When YInSc5N7 (Cm) is calculated with BLYP (remark: doubtful: it includes the strain energy of another functional's geometry), the energy of mixing from Y2Sc5N7 and In2Sc5N7 in the C2/m structure is 1.060 meV/atom.